* molybdenum chromium nitride (Mo3CrN4) [P-3m1], (10-10) surface plane, 7.3 Å slab: PBEsol (remark: doubtful) nearest-neighbor distance averaged over all atoms 2.046 Å, film thickness t from the outermost nuclear positions 6.277 Å, shortest interatomic distance 1.912 Å
* barium tin titanium oxide (Ba2SnTiO6) [P4mm], oxygen-site nitrogen (NO) (next to 2 Sn), sublattice concentration 1/24: PBE M_tot per cell 1 Bohr magnetons
* hexagonal MoP, phosphorus-site sulfur (SP), 25% S-doped: PBE unit-cell parameter a 3.246 Å, c-axis length 3.186 Å, average distance from the dopant site to its 6 nearest neighbors 2.460 Å, relative change in mean atomic volume 0.106 %
* indium iodide (InI) [Cmcm], (010) surface plane, 18.6 Å slab: LDA (VWN) (remark: doubtful: it includes the strain energy of another functional's geometry) surface energy σ 0.16 J/m²
* intermetallic VCoAg (100) [Imm2], 5.9 Å slab: PBE (remark: doubtful) density of states within about 0.2 eV of the Fermi energy 1.526 states/eV per atom
* PtNiGeSi [Pmc21]: PBE lowest optical phonon frequency at Γ (imaginary shown as negative) 61.55 1/cm
* lanthanum yttrium niobium oxide (LaYNb2O8) [C2], niobium-site molybdenum (MoNb) (site 1 of 2), sublattice concentration 1/4: PBEsol M_tot per cell 1 Bohr magnetons
* HfSi7C8 [Pm]: PBEsol theoretical width of the largest electronic gap close to EF 1.726 eV, theoretical gap between the highest occupied and lowest unoccupied levels 1.726 eV
* Mg3Zn2HgO6 [C2], (100) surface, 14.7 Å film: PBEsol conduction band minimum below the vacuum level 4.72 eV
* manganese cobalt arsenide (MnCoAs) [P4/nmm], (100) surface plane, 3.6 Å slab: PBEsol density of states within about 0.2 eV of the Fermi energy 1.153 states/eV per atom, spin polarization P close to the Fermi level -51.69 %, maximum local spin moment 3.075 Bohr magnetons
* Al5P3As2 [Cm], neutral vacancy on the aluminum sublattice (VAl) (site 2 of 5), 30-atom supercell, referenced to the pure elements: PBE (remark: doubtful: it includes the strain energy of another functional's geometry) E_f 3.80 eV
* SiGe5N8 [R-3m]: HSE06@PBE theoretical band gap 3.26 eV
* rock-salt InN (001), 7.0 Å slab: r2SCAN workfunction 4.32 eV
* indium aluminum selenide (InAlSe2), nanosheet: PBEsol enthalpy of formation -0.50 eV per atom
* In4As3P [P-42m], biaxially strained by +1.6% in the (001) plane: PBE unit-cell parameter a 6.231 Å, c-axis length 5.991 Å
* Mo2SeTe3 [P-6m2]: LDA theoretical width of the largest electronic gap close to EF 0.274 eV, theoretical gap between the highest occupied and lowest unoccupied levels 0.274 eV
* hafnium titanium nitride (HfTi4N5) [I4/m], (001) surface plane, 6.5 Å slab: PBE nearest-neighbor distance averaged over all atoms 2.071 Å, film thickness t from the outermost nuclear positions 4.489 Å, shortest interatomic distance 2.005 Å
* intermetallic Fe3PtNi2 (100) [C2/m], 3.8 Å slab: PBEsol nearest-neighbor distance averaged over all atoms 2.381 Å, film thickness t from the outermost nuclear positions 2.342 Å, shortest interatomic distance 2.334 Å
* rock-salt PbSe [Fm-3m], selenium-site sulfur (SSe), sublattice concentration 1/16: PBEsol unit-cell parameter a 6.092 Å, average distance from the dopant site to its 6 nearest neighbors 2.997 Å, relative change in mean atomic volume -0.595 %
* CsCl-type LaZn, lanthanum-site zirconium (ZrLa), sublattice concentration 1/16: PBEsol density of states within about 0.4 eV of the Fermi energy 0.908 states/eV per atom
* 6H-CdI2 [P-3m1], nanosheet, 1 monolayer: PBE+D3(BJ) cleavage energy 0.22 J/m²
* Sb3GaSe4Te2 [Cm], sheet, 1 layer: r2SCAN+D4 theoretical smallest valence-to-conduction band gap at the same k-point 0.859 eV
* cobalt tin sulfide (Co3Sn2S2) [R-3m], neutral vacancy on the sulfur sublattice (VS), 28-atom supercell, referenced to the pure elements: PBEsol E_f 2.64 eV
* WSSe [R3m], nanosheet, 1 monolayer: PET-OMat-S (machine-learned potential) (remark: doubtful: it includes the strain energy of another functional's geometry) enthalpy of formation -0.69 eV per atom